{"compound": "H-terminated Ge(110) (one H per surface Ge atom)", "system": "etch step (*Ge)Ge(OH)3 + H2O(g) + NH3(g) → *GeH + Ge(OH)4(g) + NH3(g) (H2O breaking the last Ge-Ge back bond, with NH3 as the proton's relay; once the site has reacted with 2 H2O), simulation box with 1.36 nm² in-plane area", "method": "transition-state theory on HSE06-D3(BJ)//r2SCAN+rVV10", "remark": "r2SCAN+rVV10 missed its lab check on barriers", "decadic logarithm of the barrier-crossing rate constant in s⁻¹ from the adsorbed state at 25 °C": -3.8, "decadic logarithm of the barrier-crossing rate constant in s⁻¹ from the adsorbed state at 250 °C": 3.1, "decadic logarithm of the barrier-crossing rate constant in s⁻¹ from the adsorbed state at 600 °C": 6.8}
{"compound": "α-cristobalite SiO2(101) with 4.9 single silanols per nm²", "system": "reaction O-SnMe3* + NH3 → O-SnMe2(NH2)* + CH4 (co-reactant's ligand exchange; following O-H* + SnMe4 → O-SnMe3* + CH4; the grafted Sn is bonded to one O of the surface), 1.63 nm² cell", "method": "transition-state theory on rev-vdW-DF2//r2SCAN+rVV10", "remark": "r2SCAN+rVV10 missed its lab check on barriers; a higher saddle may lie on the way", "decadic logarithm of the unimolecular rate constant (s⁻¹) for reaction of the adsorbed complex at 300 °C": -1.6, "decadic logarithm of the unimolecular rate constant (s⁻¹) for reaction of the adsorbed complex at 400 °C": 0.3}
{"compound": "β-Si3N4(0001) surface with 6.0 NH2/nm² and 6.0 NH/nm²", "system": "reaction N-H* + HfBr4 → N-HfBr3* + HBr (first ligand exchange), slab model with a 1.50 nm² lateral cell", "method": "transition-state theory on r2SCAN+rVV10", "remark": "this method missed its lab check on barriers; a lower path may exist; the products lie above the transition state", "log k (base 10, s⁻¹) referenced to the adsorbed state, T = 100 °C": 2.7, "log k (base 10, s⁻¹) referenced to the adsorbed state, T = 200 °C": 4.7, "log k (base 10, s⁻¹) referenced to the adsorbed state, T = 300 °C": 6.0}